DFT results

When the gas-phase ligand exchange Ni(EtCp)2 + Al(CH3)3 → Ni(EtCp)(CH3) + Al(EtCp)(CH3)2 is calculated with ωB97M-V//ωB97X-D3(BJ) (remark: not checked against measurements), the ΔHTS (T = 298 K, triplet, step 1/2, rel. to separated reactants) is 27.7 kJ/mol. We ran HISS + one-dimensional multiphonon theory with HSE06 coupling on Ga replacing Hf complexed with the O vacancy (GaHf–VO) in ordered Hf0.5Zr0.5O2 (space group Pc, monoclinic) (on the O sublattice with 2 Hf and 1 Zr neighbours, average bond length 2.11 Å, total magnetization 1 μB for q = 0 and 0 μB for q = -1) (remark: one charge is never the lowest (negative U); one vibration describes it poorly; such values missed their lab check badly, and real capture can be far faster) and found that its σn (direct multiphonon, 300 K, q = 0) is 1.2e-17 cm². When near-surface F out-diffusion in Pd(111) (the most weakly bound atom of an adsorbed layer of 5.0 F atoms/nm² (3 per cell), with the others left on the surface, from its most stable site 2.15 to 4.3 Å deep to that on the surface) is calculated with RPBE on rescaled rev-vdW-DF2 geometries (remark: not checked against measurements; a host atom moved far off its site; the saddle leads to a state with a displaced host atom), the ZPE-uncorrected overall barrier is 0.53 eV. When Ni replacing Y (NiY) in bixbyite yttrium(III) oxide (Y sublattice position coordinated by 6 O atoms, mean separation 2.28 Å, total spin magnetization 1 μB (charge state 0), 2 μB (charge state -1)) is calculated with HSE06 hybrid DFT (remark: from an extrapolated curve; such barriers missed their lab check, and real ones can be far lower), the electron capture barrier from Marcus theory (initial charge state 0) is 1.78 eV. We ran rev-vdW-DF2 on TaCl5(ads) on TaSi2(10-12) (Si-term., 6.5 CH3/nm² preadsorbed) (in-plane cell area 1.53 nm²) (remark: the surface itself rearranges) and found that its length of the longest Ta-Cl bond within the adsorbed species is 2.36 Å. We ran transition-state theory on RPBE//r2SCAN+rVV10 on the reaction (O)2ZrCl2* + H2O → (O)2ZrCl(OH)* + HCl (co-reactant's ligand exchange; following O-H* + ZrCl4 → O-ZrCl3* + HCl and then O-H* + O-ZrCl3* → (O)2ZrCl2* + HCl; the grafted Zr is bonded to two O and one OH of the surface) on amorphous SiO2 with a surface OH density of 4.1 nm⁻² (in-plane supercell area of 1.45 nm²) (remark: r2SCAN+rVV10 missed its lab check on barriers; one patch of a glass that a learned potential made; the products lie above the transition state) and found that its log10 of the rate constant (s⁻¹) for reaction from the adsorbed state at 400 °C is 4.3. When an O atom (in Cl2MoO2; bonded to Mo, and to Ge of the surface) of reacted MoO2Cl2 (inserted into a surface Ge-Ge bond) on H-terminated Ge(100)-(2×1) (one H per dimer atom) (surface concentration Γ = 0.78 nm⁻²) is calculated with HSE06 ΔSCF on r2SCAN+rVV10 geometries (remark: its lab check passed, but had no case like this; other products may be lower; less sure, as electrons probably drifted into a level that the hole pulls down), the O 1s BE (vs. E_vac of the adsorbate-free surface, one-point calibration to experiment) is 535.69 eV. When C replacing O complexed with Sn replacing Hf (CO–SnHf) in monoclinic hafnium dioxide (space group P2_1/c, monoclinic) (O site with Hf coordination number 3 and average bond distance 2.08 Å, supercell moment 2 μB for charge 0, 1 μB for charge -1, metastable atomic arrangement for charge -1) is calculated with HSE06 hybrid DFT (remark: one charge is never the lowest (negative U); the spin is unsure; the host also self-traps holes; such barriers missed their lab check, and real ones can be far lower), the classical hole capture barrier at charge -1 from the configuration coordinate diagram is 1.31 eV and the non-radiative hole-capture barrier by Marcus theory, starting from charge state -1 is 1.06 eV.